* trigonal silicon nitride (10-10)/cubic lead telluride (110) heterostructure: r2SCAN+rVV10 with HSE06 band edges (remark: this method missed its lab check) electron barrier from PbTe into Si3N4 4.06 eV
* NpO4Pa (R-3m): r2SCAN shifted to the HSE06 gap theoretical absorption onset energy minus bandgap 0.10 eV, absorption threshold for vertical transitions at α = 10 μm⁻¹ 1.62 eV, direct optical absorption coefficient α at λ = 589 nm 26 per μm
* 4H silicon carbide (0001)A grown on rhombohedral molybdenum disulfide (0001): r2SCAN+rVV10 W_sep 0.75 J/m2, shortest nearest-neighbour distance across the interface 1.69 angstrom, interface dipole potential 0.29 eV
* Ba2Ge (Pnma), electron transport: r2SCAN + SOC (remark: The undoped crystal's own electrons and holes change the coefficient by 10 μV/K or more up to 10¹⁸ per cm³ at 300 K, up to 10¹⁹ at 600 K and up to 10²⁰ at 900 K, and the second set's often at heavier doping and lower temperature too. Those values hang on the gap, and on giving electrons and holes the same relaxation time. r2SCAN usually makes a gap too narrow. HSE06 gives these bands a gap of 0.33 eV) S (900 K, doping 1e+18 cm⁻³) -41 uV/K